First-principles data

r2SCAN+rVV10 predicts that rutile TiO2 with 1 Mg for Ti and 1 W for Ti in 16 formula units (lowest arrangement found, stress-free, space group Fmm2, the ideal rutile cell's axes a ≤ b) (remark: this method missed its lab check; functionals disagree on how polar it is; the cell is polar, so this may be a frozen ferroelectric's response; undoped rutile TiO2 comes out much too soft) has a soft phonon frequency for polarization along a of 54 1/cm, a soft-mode frequency along the b axis of 54 1/cm, a polar soft-mode frequency ω$_{SM}$ along c of 63 1/cm, a soft-mode fraction of the ionic dielectric tensor component ε$_{ion}$,aa of 0.18, a ratio of the soft-mode dielectric strength to the ionic permittivity along b of 0.18 and a soft-mode fraction of the ionic dielectric constant along c of 0.38.

r2SCAN+rVV10 predicts that the short-circuited Pt/o-Hf$_{0.5}$Zr$_{0.5}$O$_{2}$/Pt heterostructure (polar Pca2_1 phase, all layers (111)-oriented) (ordered alloy, 10 cation layers thick, Pt (fcc) strained to the film's in-plane lattice, single-domain state, abrupt interfaces, polarization zero at cubic fluorite, layer 1 on the negative bound-charge side) (remark: not checked against measurements; an electrode reconstructed) has a layer-resolved density of states at E$_{F}$ for cation layer 1 of 0.028 per eV per cation, a layer-resolved density of states at E$_{F}$ for cation layer 2 of 0.0018 per eV per cation, a layer-resolved density of states at E$_{F}$ for cation layer 3 of 9.1e-05 per eV per cation, a layer-resolved density of states at E$_{F}$ for cation layer 4 of 5e-06 per eV per cation, a layer-resolved density of states at E$_{F}$ for cation layer 5 of 2.9e-07 per eV per cation and a layer-resolved density of states at E$_{F}$ for cation layer 6 of 3.5e-07 per eV per cation.

r2SCAN meta-GGA gives an In atom (bonded to 5 O; to 6 O without the defect; 3.93 Å from the defect) at an O vacancy holding one H (charge -1; as H on metal; the missing O was bonded to 3 In and 1 Ga; nearest metals Ga at 1.6 Å, In at 1.8 Å, In at 2.3 Å, In at 2.7 Å and In at 3.4 Å) in amorphous In-Ga-Zn-O (In:Ga:Zn = 3:1:1) (remark: not checked against measurements; a learned potential made the glass; metals trap two of the electrons, and in HSE06 such forms are almost never as stable as charge +1; without the cell's charged background, about 0.2 eV higher per unit of positive charge; with the core hole its sign may differ) an initial-state indium 1s core-electron binding energy minus its mean value in the film without defects of 0.23 eV and an initial-state contribution to the In 1s binding energy shift, referenced to the same atom with no defect present of 0.00 eV.

DD-PBE0 on HSE06 geometries gives Cd on Si's site in α-quartz SiO2 (space group P3221) (charge -1, spin 1/2, about C1 symmetry, nucleus: Si with 4 O at 1.60 to 1.66 Å, 1.66 Å from the atom with the most spin) (remark: the isotropic part lacks core polarization) an isotropic hyperfine constant a(²⁹Si) of 41.1 MHz and an axial spin-dipolar term b of the ²⁹Si A-tensor (A∥ = a$_{iso}$ + 2b) of -0.89 MHz.

HSE06 hybrid DFT predicts that substitutional Sc ($\mathrm{Sc_{C}}$) in diamond (C) (q = 0, S = 1/2, approximate Cs symmetry) has a spin population summed over all C atoms of 0.89 electrons and a spin population summed over all Sc atoms of 0.11 electrons.

HSE06 hybrid DFT gives a Ta-on-Hf substitution ($\mathrm{Ta_{Hf}}$) in polar orthorhombic HfO$_{2}$ (space group No. 29) (charge -1, spin 1, about C1 symmetry, nucleus: Ta with 7 O at 2.12 to 2.31 Å, part of the defect and with the most spin) (remark: transition-metal guests' couplings missed their lab check; much of the isotropic part may be the PAW potential's error; the PAW potential made test molecules' isotropic parts too large; the electron may be partly the host's own; the orbital term is left out, and may be large; the isotropic part lacks core polarization; in a test radical the isotropic part was over 25% off the all-electron value) a ¹⁸¹Ta hyperfine matrix eigenvalue with the smallest absolute value of -429 MHz, a tantalum-181 hyperfine A-tensor principal value of intermediate magnitude of -472 MHz and a tantalum-181 principal hyperfine parameter of greatest magnitude of -483 MHz.

HSE06 ΔSCF on r2SCAN+rVV10 geometries predicts that an F atom (in F5W; bonded to W, and to Mg of the surface; one of 3 alike) of the adsorbed product of the step WF6 → WF5* + F* on pristine MgO (100) facet (coverage 0.71 × 10¹⁴ cm⁻²) (remark: not checked against measurements; the product may have lower forms) has a F 1s core-electron binding energy shift (ΔCEBE) relative to F bound to W in an isolated WF$_{6}$ molecule of -4.12 eV.

r2SCAN meta-GGA predicts that an O atom (bonded to 2 In and 2 Zn; 3.25 Å from the defect) at an O vacancy (charge +2; the missing O was bonded to 4 Zn; nearest metals Zn at 2.0 Å, Zn at 2.1 Å, Zn at 2.1 Å, Zn at 2.3 Å and Ga at 3.3 Å) in amorphous In-Ga-Zn-O (In:Ga:Zn = 5:1:6) (remark: such values missed their lab check; a learned potential made the glass) has a ¹⁷O quadrupolar coupling constant C_Q of 1.04 MHz and a quadrupole asymmetry parameter η of 0.62.

HSE06 ΔSCF on r2SCAN geometries predicts that the O atom (of those within 4 Å) whose 1s level changes most at interstitial H (charge -1) in amorphous In-Ga-Zn-O (In:Ga:Zn = 2:1:3) (remark: not checked against measurements; a learned potential made the glass; without the cell's charged background, about 0.2 eV higher per unit of positive charge; some sites aren't minima in HSE06; some sites include a lasting rearrangement of the glass; most sites probably have a lower form) has an O 1s core-level shift (CLS) averaged over the 3 sites with 1 In, 1 Ga and 1 Zn as bonded neighbours, referenced to the mean O binding energy in the defect-free film of -0.54 eV, an O 1s core-level shift (CLS) averaged over the 3 sites with 1 In, 1 Ga and 2 Zn as bonded neighbours, referenced to the mean O binding energy in the defect-free film of -0.13 eV and an average O 1s binding energy of the 3 sites bonded to 1 In and 3 Zn minus the average for O in the defect-free film of 0.09 eV.

r2SCAN+rVV10//rev-vdW-DF2 predicts that CH$_{3}$CHCH(ads) → CH$_{3}$CCH(ads) + H(ads) on the Ir(100) surface (remark: not checked against measurements) has a reaction energy with each species adsorbed separately of -1.04 eV.

rev-vdW-DF2 predicts that an ordered monolayer of the carboxylic acid C12H24O3 (R-COOH → RCOO* + ½ H2, R = 11-hydroxyundecyl) on bare (111)-oriented nickel surface (coverage 5.5 molecules nm⁻², 2 per surface cell) (remark: this kind of calculation missed its lab check; such tilts were far too large) has a tail tilt ⟨θ⟩ from the surface normal of 24 degrees.

LAK on r2SCAN geometries gives an O atom (bonded to 2 In and 2 Zn; 3.12 Å from the defect) at an O vacancy holding one H (charge -1; as H on metal; the missing O was bonded to 4 In; nearest metals In at 1.9 Å, In at 2.0 Å, In at 2.3 Å, In at 2.9 Å and Zn at 3.7 Å) in non-crystalline In-Zn oxide of metal composition In:Zn = 5:1 (remark: such values missed their lab check; a learned potential made the glass; it may ionize in a larger cell; metals trap two of the electrons, and in HSE06 such forms are almost never as stable as charge +1) a ¹⁷O quadrupolar coupling constant C_Q of 1.90 MHz.

r2SCAN+rVV10 predicts that the band of the O-C stretch of CH3 bonded to O (mixed with the Si-O stretch of O bonded to C and Si; 2 modes per cell) at the reacting site after the step Si-H* + SiPh(OMe)3 → Si-SiPh(OMe)2* + MeOH on H-passivated Si(100)-2×1 surface made up of H–Si–Si–H dimers (computational cell 1.2 nm² in area) (remark: not checked against measurements; the product may have lower forms) has an IR intensity per cell with the field normal to the surface of 38 km/mol.

HSE06 hybrid DFT gives B_Si–H complex near the SiO$_{2}$/Si(001) interface (model 2) (2.8 Å from interface 1 on the Si side) (remark: one site in one model; includes a wider rearrangement of the stack; not checked against measurements) a reaction energy ΔE for passivation with a reservoir of H$_{2}$ molecules (Fermi level in the middle of the silicon band gap, negative when exothermic) of 0.32 eV.

transition-state theory with Eckart tunneling on ωB97M-V//ωB97X-D3(BJ) gives gas-phase ligand exchange between Ti(CH$_{3}$)Cl$_{3}$ and SiCl$_{4}$ to form TiCl$_{4}$ and SiCl$_{3}$CH$_{3}$ (remark: not checked against measurements) a log₁₀[k$_{∞}$(100 °C)/(cm³ molec⁻¹ s⁻¹)] of -37.8, a log₁₀[k$_{∞}$(200 °C)/(cm³ molec⁻¹ s⁻¹)] of -33.2, a log₁₀[k$_{∞}$(300 °C)/(cm³ molec⁻¹ s⁻¹)] of -30.2 and a log₁₀[k$_{∞}$(400 °C)/(cm³ molec⁻¹ s⁻¹)] of -28.0.

HSE06 on r2SCAN geometries gives an In atom (bonded to 6 O; 2.09 Å from the defect) at an O vacancy (charge +2; the missing O was bonded to 1 In and 2 Ga; nearest metals Ga at 1.9 Å, Ga at 2.1 Å, In at 2.1 Å, In at 3.3 Å and Ga at 3.5 Å) in amorphous In-Ga-Zn oxide (In:Ga:Zn = 3:2:1) (remark: such values missed their lab check, which had only other elements; a learned potential made the glass; includes a lasting rearrangement of the glass) a C_Q (e²qQ/h) of ¹¹⁵In of 222 MHz.

transition-state theory on RPBE//r2SCAN+rVV10 gives the reaction O-AlMe(OiPr)* + H2O2 → O-Al(OMe)(OiPr)* + H2O (oxidant's insertion; following O-H* + AlMe2(OiPr) → O-AlMe(OiPr)* + CH4; the grafted Al is bonded to one O and one OH of the surface) on hydroxyl-covered α-Al$_{2}$O$_{3}$(0001) surface bearing 15.3 bridging OH groups nm⁻² (slab model with a 1.37 nm² lateral cell) (remark: not checked against measurements) a log10 of the number of barrier crossings per second per free site from the gas at 1 Torr, 200 °C of -1.8, a log10 of the number of barrier crossings per second per free site from the gas at 1 Torr, 300 °C of -1.3, a log10 of the number of barrier crossings per second per free site from the gas at 1 Torr, 400 °C of -0.9, a log10 of the rate coefficient in s⁻¹ for crossing the barrier out of the adsorbed state at 100 °C of 5.2, a log10 of the rate coefficient in s⁻¹ for crossing the barrier out of the adsorbed state at 200 °C of 6.7 and a log10 of the rate coefficient in s⁻¹ for crossing the barrier out of the adsorbed state at 300 °C of 7.8.

DFT-LDA predicts that an uncharged 180° wall between polar domains in SnS-structured monolayer GeSe (at +4% strain along the armchair axis with the other axis held, started on a row with an upper metal, two walls per 6 cells) (remark: not checked against measurements; the wall may be at a saddle, and functionals differ widely) has a domain wall energy (negative if stripe domains are favored) of 57.02 meV/Å and a maximum polar displacement within a domain as a fraction of the single-domain value of 0.81.

RPBE on rescaled rev-vdW-DF2 geometries predicts that Mg in place of one Si atom 5.0 Å below the Si/Ti-terminated TiSi(210) surface (axes b < c < a) (remark: the same calculation in rev-vdW-DF2 missed its lab check on pure metals) has a substitutional energy of Mg at the Si site (μ_Mg and μ_Si from the pure solids) of 2.61 eV.

RPBE//rev-vdW-DF2 gives AlI$_{3}$* on Al/Ni-terminated NiAl(110) with 3.0 EtCp/nm² (slab area 1.64 × 10⁻¹⁴ cm² per cell) (remark: the same calculation in rev-vdW-DF2 missed its lab check on clean surfaces; an adsorbed state may be short-lived; it may split as it lands; the clean surface's cell may differ in width; it binds differently on the clean surface) a shift in adsorption energy vs. the clean surface (positive if weaker) of -0.03 eV.

DD-PBE0 on r2SCAN geometries gives an extra Sb atom in OSG (SiCOH) with a CH3:Si ratio of 1:3 (midgap Fermi level) (remark: not checked against measurements; the glass is a bond-switching model) a most stable charge state of 0.00 e.

r2SCAN meta-GGA gives an O atom (bonded to 1 In and 3 Zn; 3.26 Å from the defect) at an O vacancy (charge 0; the missing O was bonded to 4 Zn; nearest metals Zn at 1.4 Å, Zn at 1.6 Å, Zn at 1.7 Å, Zn at 2.3 Å and Zn at 3.1 Å) in non-crystalline In-Zn oxide of metal composition In:Zn = 1:2 (remark: not checked against measurements; a learned potential made the glass; with the core hole its sign may differ) an initial-state oxygen 1s core-electron binding energy minus its mean value in the film without defects of -0.44 eV and an initial-state contribution to the O 1s binding energy shift, referenced to the same atom with no defect present of 0.06 eV.

r2SCAN with a full core hole gives an O atom (of a hydroxyl; neighbours Ga at 1.91 Å (which has 5 O), Ga at 2.07 Å (5 O), In at 2.31 Å (6 O); H at 1.003 Å; 1.0 Å from the defect) at interstitial H (charge +1; as a hydroxyl; nearest metals Ga at 2.3 Å, Ga at 2.5 Å, Ga at 2.6 Å, In at 2.8 Å and In at 2.9 Å) in non-crystalline In-Ga oxide of metal composition In:Ga = 1:2 (remark: such values missed their lab check; a learned potential made the glass) a chemical shift of the O K absorption edge onset vs. the same atom with the defect absent of 2.02 eV and an O K-edge XAS spectral centroid relative to that of the same atom in the absence of the defect of 1.09 eV.

r2SCAN meta-GGA predicts that Ga-site Si at the 30° P-core Shockley partial in GaP (space group No. 216) (Burgers vector 1/6⟨112⟩, line along ⟨110⟩, glide plane (111), core structure: glide set, with its core atoms paired along the line, one defect per 15.4 Å of line) has a nearest-neighbor distance of Si in bulk, q = +1 of 2.29 Å and a q_Löwdin(Si), bulk, defect charge +1 of 0.47 e.